Calculated properties

r2SCAN+rVV10 predicts that the (101) surface of LiCa2IBr2ClF [P21/m] has an ionization potential of 6.36 eV. r2SCAN+rVV10 gives the (11-20) surface of NaSnP [R3m] an ionization potential of 3.98 eV. r2SCAN+rVV10 predicts that the (0001) surface of Ge6SiTe7 [R-3] has an ionization potential of 4.10 eV. r2SCAN+rVV10 predicts that the (0 1 0) surface of As2S9 [C2221] has an ionization potential of 6.02 eV.